Computed values

compound; space group; case; functional; remark; result
bixbyite Y2O3; -; P interstitial (P(i)), in the lowest-energy configuration along its migration path; r²SCAN; "a rival form or path lies close; not checked against measurements"; "P_min (q = -1, E_F at VBM), lowest principal value of the elastic dipole tensor P_ij (P > 0 for expansion) 4.0 eV; intermediate principal value of the force dipole tensor (elastic dipole, positive for dilation of the crystal) in the -1 charge state, E_F at the valence band top 13.6 eV; largest elastic dipole eigenvalue at charge -1, Fermi energy at the valence-band maximum (positive if the lattice expands) 29.7 eV"
monoclinic Ga2O3; -; Li–Si complex (LiGa–SiGa), charge +1, spin 1, on the Ga site with 4 O at a mean 1.84 Å and the Ga site with 4 O at a mean 1.84 Å, about C1 symmetry, nucleus: Si with 4 O at 1.61 to 1.67 Å, part of the defect, 3.52 Å from the atom with the most spin; r²SCAN on HSE06 geometries; the isotropic part lacks core polarization; "isotropic hyperfine constant a(²⁹Si) 0.18 MHz; b(²⁹Si) (A∥ = a + 2b) -0.18 MHz"
a bilayer of H-WSeTe (Te-W-Se from the bottom) on H-WSeTe (Se-W-Te from the bottom) in AbA BcB stacking; -; sites lettered from the bottom, anions in capitals; HSE06 on r²SCAN+rVV10 geometries; not checked against measurements; calculated band gap 1.7 eV
hexagonal TaSi2; P6222; Re(i) diffusion; optB86b-vdW on r²SCAN geometries; not checked against measurements; "E_m (3D) 1.65 eV; solution energy at the highest saddle point, relative to bulk Re 5.74 eV"
a-In-Zn-O (cation ratio In:Zn = 2:1); -; "Zn atom (neighbours O at 2.11, 2.11, 2.16 and 2.37 Å; H at 1.59 Å; nearest metal Zn at 2.75 Å; 1.59 Å from the defect) at interstitial H (charge -1; as H on metal; nearest metals Zn at 1.6 Å, Zn at 2.2 Å, Zn at 2.7 Å, In at 2.8 Å and Zn at 3.0 Å)"; LAK on r²SCAN geometries; "such values missed their lab check; a learned potential made the glass; usually not the lowest form at this charge; includes a lasting rearrangement of the glass"; "C_Q(⁶⁷Zn) -21.7 MHz; EFG asymmetry parameter η 0.74"
TiO2(101) (anatase, clean surface); -; "C atom (bonded to 2 H, C and Ga; one of 3 alike) of intact adsorbed GaEt3, surface coverage 0.86 nm⁻²"; PBEsol ΔSCF on r²SCAN+rVV10 geometries; not checked against measurements; core-level C 1s binding-energy shift relative to C bonded to 2 H, C and Ga in gaseous GaEt3 -1.06 eV
shorted metal-ferroelectric-metal structure of Pca2_1 Hf0.5Zr0.5O2(001) with N-terminated TiN(111) as top and bottom electrodes; -; 8 cation planes thick, ordered alloy, rock-salt TiN strained to fit the film, abrupt single-domain model, polarization counted from cubic fluorite, with 1/2 O added and 1/2 H added for each outermost cation at its top interface, polarized away from the top interface; PBEsol with a finer k-mesh on r²SCAN+rVV10 geometries; "not checked against measurements; an electrode reconstructed; an electrode reconstructed in the reference capacitor; includes any change in the interface's reconstruction"; interfacial OH formation energy relative to the stoichiometric interface, with O2 and H2 at 0 K and no corrections -3.50 eV per OH added
adsorbed H atom on the Si-terminated Mo3Si(110) surface precovered with 3.0 CO/nm²; -; surface cell area 1.35 nm²; rev-vdW-DF2; -; shortest H-Mo distance (adsorbate H, surface Mo) 1.92 Å
MeCpH* → MeCp* + H* on Ir(100); -; MeCpH: 1-methylcyclopentadiene; rev-vdW-DF2; this method missed its lab check; "activation barrier relative to the adsorbed reactant 0.33 eV; TS energy vs. gas-phase reactant -2.76 eV"
lone niobium adatom on otherwise adsorbate-free β-Mo2N(001); -; -; r²SCAN+rVV10; "this method missed its lab check on barriers; the adatom is metastable, as it's lower once it enters or rearranges the surface; the slab's magnetism may be an artefact"; E_d (hopping, easiest direction) 0.643 eV
clean RuAl(110); -; "C atom (bonded to H and 2 C, and to Ru of the surface; one of 3 alike) of intact adsorbed Pt(MeCp)Me3, surface coverage 1.00 nm⁻²"; r²SCAN ΔSCF on r²SCAN+rVV10 geometries; "not checked against measurements; partly dissociated, with a bond stretched by over 18%; at best metastable, as a reacted form is lower"; "core-level C 1s binding-energy shift (relative to C bonded to H, 2 C and Pt in gaseous Pt(MeCp)Me3, a mean over 3 such atoms, after adding the adsorbate-free surface's work function) -1.59 eV; initial-state part of the C 1s shift (relative to C bonded to H, 2 C and Pt in gaseous Pt(MeCp)Me3, a mean over 3 such atoms, after adding the adsorbate-free surface's work function) 0.76 eV; final-state (screening) part of the C 1s shift (relative to C bonded to H, 2 C and Pt in gaseous Pt(MeCp)Me3, a mean over 3 such atoms, after adding the adsorbate-free surface's work function) -2.35 eV"
a-In-Ga-O (cation ratio In:Ga = 3:1); -; "Ga atom (neighbours O at 1.82, 1.86 and 1.87 Å; H at 1.55 Å; nearest metal Ga at 3.03 Å; 1.55 Å from the defect) at an O vacancy holding two H (charge 0; as two H on metals; the missing O was bonded to 2 In and 2 Ga; nearest metals Ga at 1.8 Å, In at 2.3 Å, Ga at 2.5 Å, In at 2.6 Å and Ga at 3.5 Å)"; r²SCAN; "such values missed their lab check; a learned potential made the glass; the sign means little, as η is near 1"; "quadrupole interaction constant C_Q of the ⁷¹Ga nucleus 20.0 MHz; EFG asymmetry parameter η 0.93"
monoclinic ZrO2; P21/c; Cl–Ta complex (ClO–TaZr), charge -1, spin 1/2, on the O site with 3 Zr at a mean 2.09 Å, about C1 symmetry, nucleus: O with 3 Zr at 2.12 to 2.18 Å and 1 Ta at 2.19 Å, 2.19 Å from the atom with the most spin; PBEsol on HSE06 geometries; this charge is never the stable one; "isotropic ¹⁷O HFCC -1.08 MHz; anisotropic ¹⁷O hyperfine coupling constant b (A∥ = a + 2b) -5.47 MHz; ¹⁷O quadrupole coupling constant -0.93 MHz; Voronoi atomic spin population ρ 0.053 electrons"
cubic RuTi; Pm-3m; Sn incorporated on the Ru sublattice (SnRu), rich limits from the elemental reference phases or the onset of spontaneous vacancy formation, neglecting secondary compound phases; RPBE on r²SCAN geometries; not checked against measurements; "solution energy of Sn under Ru-rich conditions, relative to bulk Sn 1.98 eV; solution energy of Sn under Ti-rich conditions, relative to bulk Sn 0.50 eV"
a-In-Zn-O (cation ratio In:Zn = 1:3); -; "Zn atom (bonded to 3 O and 1 H; to 4 O without the defect; 2.14 Å from the defect) at an O vacancy holding one H (charge +1; as H on metal; the missing O was bonded to 4 Zn; nearest metals Zn at 1.9 Å, Zn at 2.0 Å, Zn at 2.1 Å, Zn at 2.7 Å and Zn at 3.4 Å)"; HSE06 on r²SCAN geometries; "such values missed their lab check; a learned potential made the glass"; C_Q(⁶⁷Zn) 35.1 MHz
the gas-phase ion-pair formation e⁻ + Ge(NMe2)2 → Ge(NMe2)⁻ + NMe2⁺ (rearranged) + e⁻; -; -; PBE0-D3(BJ)//ωB97X-D3(BJ); "not checked against measurements; a ground state's spin is unsure"; thermochemical reaction threshold ΔE(0 K) 8.27 eV